DFT results

We ran PET-OMAD-S (machine-learned potential) on Al6N3PAs2 [P31m] and found that its single-crystal elastic constant C44 is 36.72 GPa, its Poisson's ratio from the Hill-averaged bulk and shear moduli is 0.347, its estimated Vickers hardness (empirical correlation) is 5.501 GPa, its longitudinal acoustic velocity (polycrystalline average) is 6.747 km/s, its polycrystalline transverse sound velocity is 3.268 km/s and its Θ$_D$ (elastic) is 437.5 K. When Ga$_2$Si$_2$O$_7$ [C2/m, No. 12] is calculated with r2SCAN+D3(BJ), the cell volume per atom is 10.3 Å3/atom. When Au$_3$Sn$_6$BiSb$_2$ (gold tin bismuth antimonide) [C2/m, No. 12] is calculated with DFT (PBEsol) (remark: without LO-TO splitting), the highest phonon wavenumber at q = 0 (without LO–TO splitting) is 131 cm⁻¹. When Mo$_2$P$_3$ (molybdenum phosphide) [P$\bar{6}$m2, No. 187] (biaxial ε$_∥$ = +1.5%, (0001) plane) is calculated with DFT-LDA, the cell volume per atom is 15.3 Å3/atom. We ran DFT-LDA on Mg$_3$ZnO$_4$ (magnesium zinc oxide) [R$\bar{3}$m, No. 166] and found that its ΔH$_f$ is -2.90 eV/atom. When Au2PdIn [I4/mmm] is calculated with DFT (PBEsol), the bulk modulus B$_0$ is 152 GPa. We ran DFT (PBEsol) on the Nb-Pd compound Nb$_2$Pd [I4/mcm, No. 140] (biaxial ε$_∥$ = -0.8%, (001) plane) and found that its cell volume per atom is 16.9 Å3/atom. We ran DFT (r2SCAN) on Zr6GaSi [P-6m2] and found that its mass density is 6.607 g cm⁻³, its mean nearest-neighbor separation is 2.976 Å, its lattice parameter a is 6.118 Å, its unit cell dimension c is 5.002 Å and its average Si-site bond length (12 nearest neighbors) is 3.042 Å. When MnPtO$_4$ (manganese platinum oxide) [P$\bar{1}$, No. 2] is calculated with PBE0, the largest atomic spin magnetic moment is 3.130 μ_B. We ran DFT-LDA on Ni5Al4Si [P4/mmm] and found that its calculated energy band gap is 0.00 eV. We ran hybrid DFT (HSE06) on Y$_2$SnS (yttrium tin sulfide) [R$\bar{3}$m, No. 166] (same cell size and shape as Y$_2$GeS) and found that its calculated energy band gap is 0.00 eV. When Al$_2$O$_3$ (aluminum oxide) [R3m, No. 160] (biaxial ε$_∥$ = +1.2%, (10$\bar{1}$0) plane) is calculated with rMS-RPBEl, the energy relative to the unstrained structure is 2.581 meV/atom and the avg. in-plane stress (+ = tension) is 3.958 GPa.